First-principles data

Crystal & Symmetry & System & Method & Remark & Result \\
\hline
BeAl2SiN4 & I-42m & - & PBEsol on HSE06 bands + SOC & - & directionally averaged electron mobility at 300 K 827.1 cm2/V·s; μ_e in the basal plane at 300 K 935.2 cm2/V·s; μ_e along c at 300 K 611.0 cm2/V·s; p-type carrier mobility at 300 K (orientational average) 33.85 cm2/V·s; hole mobility in the ab plane at 300 K 34.06 cm2/V·s; mobility of holes in the c direction at 300 K 33.43 cm2/V·s \\
CoAlSi & P21/m & - & HISS & - & calculated band-gap energy 0.00 eV \\
MgGeSnS3 & P3m1 & - & GLLB-SC & - & calculated direct band gap 0.904 eV \\
hexagonal SrCuBi & #194 & - & DFT-HSE06 & - & calculated band-gap energy 0.20 eV \\
CaAl2Te4 & P4/nbm & -0.5% biaxial strain in the (001) plane & DFT-PBEsol & without LO-TO splitting & highest optical phonon frequency at Γ 363 cm⁻¹ \\
orthorhombic Au2In & #63 & - & DFT-HSE06 & - & density of states within about 0.2 eV of the Fermi energy 0.252 states/eV per atom \\
cubic Sc6Al2CN & #225 & [111] axis strained uniaxially by -2.4% & WC & - & density of states within about 0.2 eV of the Fermi energy 0.333 states/eV per atom \\
HfPtSi & F-43m & -1% uniaxial strain along [001] & DFT-HSE06 & - & calculated direct band gap 2.707 eV \\